Computed values

CH₃NH₂(a) → CH₃(a) + NH₂(a), IrAl(110), Al/Ir termination; rev-vdW-DF2 (remark: not checked against measurements); reaction energy for separately adsorbed reactants and products: -0.01 eV
reaction Ru(chd)(CO)3* → Ru(cyclo[CH2CHCHCHCHCH])(CO)3* + H* on Ru(0001), chd: 1,3-cyclohexadiene; rev-vdW-DF2 (remark: this method puts whole depositions too far uphill); reaction energy for separately adsorbed reactants and products: -0.33 eV
dissociation of adsorbed MoOCl₂ into MoOCl* and Cl* on Si-terminated Mo₃Si(110); optB88-vdW//rev-vdW-DF2 (remark: this method puts whole depositions too far uphill); reaction energy for separately adsorbed reactants and products: -0.02 eV
amorphous SiO2 with 4.1 OH per nm², carrying the product of O-H* + RuCpEt(CO)2 → O-Ru(C5H5)(CO)2* + C2H6, reaction Ru(C5H5)(CO)2* + H2 → RuH(CO)2* + CpH, 1.45 nm² cell; rev-vdW-DF2//r2SCAN+rVV10 (remark: not checked against measurements; one patch of a glass that a learned potential made; other bonds change too; the precursor's own reaction is doubtful; the slab has a lower form); adsorbed-product state energy with respect to the isolated reactants: 1.04 eV; by-product desorption energy: 0.33 eV
bond-breaking step that turns adsorbed CNH into adsorbed CN plus hydrogen adatom on Al/Co-terminated CoAl(110); r2SCAN+rVV10//rev-vdW-DF2 (remark: not checked against measurements; the slab's lower magnetic state isn't used); reaction energy for separately adsorbed reactants and products: -0.54 eV
dissociation of surface-bound cyclo[CH₂CH₂CH₂CH₂CH₂CH] into cyclo[CH₂CH₂CH₂CH₂CHCH]* and H* on RuAl(100) terminated by Al; optB88-vdW//rev-vdW-DF2 (remark: not checked against measurements); reaction energy for separately adsorbed reactants and products: 0.43 eV
Si₄O₅N₂ glass, reaction Si-O + H2O → Si-OH + H-O of one molecule with one Si-O bond, lowest of all such bonds tested; r2SCAN on r2SCAN+rVV10 geometries (remark: the same calculation in r2SCAN+rVV10 missed its lab check on reaction energies; a learned potential made the glass); reaction energy relative to the gas-phase molecule and the pristine glass (negative = exothermic): -0.97 eV
bond scission of adsorbed CH₃CHCH₂ that gives CH₃CHCH* and H* on cobalt (0001); r2SCAN+rVV10//rev-vdW-DF2 (remark: not checked against measurements); reaction energy for separately adsorbed reactants and products: 0.09 eV
bond scission of adsorbed CHCH(O)CHC that gives CCHCH(C)O* and H* on iridium (111); RPBE//rev-vdW-DF2 (remark: not checked against measurements); reaction energy for separately adsorbed reactants and products: 0.04 eV
amorphous Si3N4 with 4.3 NH2 and 4.3 NH per nm², reaction [C2H2N3]* + MoO2Cl2 → Cl* + [C2H2N3]MoO2Cl at a full inhibitor layer of 1,2,4-triazole (bound by triazole + NH2* → C2H2N3* + NH3; 3.4 per nm²), 1.16 nm² cell; rev-vdW-DF2//r2SCAN+rVV10 (remark: not checked against measurements; its edge-sharing tetrahedra may be unusually reactive; one patch of a glass that a learned potential made; the slab has a lower form); adsorbed-product state energy with respect to the isolated reactants: -0.52 eV; ΔE, separated reactants → separated products: 0.39 eV
dissociation of adsorbed TaI₂ into TaI* and I* on Si-terminated TaSi₂(10-12); optB88-vdW//rev-vdW-DF2 (remark: this method puts whole depositions too far uphill; the surface itself rearranges); reaction energy for separately adsorbed reactants and products: -0.10 eV
bond-breaking step that turns adsorbed CH₃CNCH₂ into adsorbed CH₂CNCH₂ plus hydrogen adatom on Al/Rh-terminated RhAl(110); RPBE//rev-vdW-DF2 (remark: not checked against measurements); reaction energy for separately adsorbed reactants and products: -0.01 eV